DFT results

Q: What does harmonic transition-state theory on optB88-vdW//rev-vdW-DF2 give for conversion of the ring species cyclo[CCHCHCHCH]* to cyclo[CCCHCHCH]* with release of H* onto Mo(110) (remark: the same calculation in rev-vdW-DF2 missed its lab check on barriers)?
A: The log10(k_f/s⁻¹) at 200 °C is 7.9, the log10(k_f/s⁻¹) at 300 °C is 8.8, the log10(k_f/s⁻¹) at 400 °C is 9.5 and the log10 of the backward rate constant in site⁻¹ s⁻¹ at 300 °C and unit coverages is 3.7.

Q: What does harmonic transition-state theory on r2SCAN+rVV10//rev-vdW-DF2 give for c-[C(CHCH3)CHCHCHCH]* + O* → c-[C(CHCH2)CHCHCHCH]* + OH* on Ru(10-11) (remark: the same calculation in rev-vdW-DF2 missed its lab check on barriers)?
A: The log10 of the forward rate constant in s⁻¹ at 200 °C, per site at unit coverages is 0.6, the log10 of the forward rate constant in s⁻¹ at 300 °C, per site at unit coverages is 2.7, the log10 of the forward rate constant in s⁻¹ at 400 °C, per site at unit coverages is 4.2 and the log10 of the backward rate constant in site⁻¹ s⁻¹ at 300 °C and unit coverages is 3.4.